Calculated properties

Within DD-PBE0 on HSE06 geometries, Ga on Al's site next to Zr on Al's site in wurtzite AlN (P63mc) (charge 0, spin 1/2, about Cs symmetry, nucleus: N with 3 Al at 1.85 to 1.87 Å and 1 Zr at 2.14 Å, 2.14 Å from the atom with the most spin) is found to have an isotropic hyperfine parameter A_iso of ¹⁴N of -0.28 MHz, a dipolar hyperfine coupling T of ¹⁴N (A∥ = A_iso + 2T) of 1.97 MHz and a site spin magnetisation (Voronoi-cell integration) of 0.052 electrons.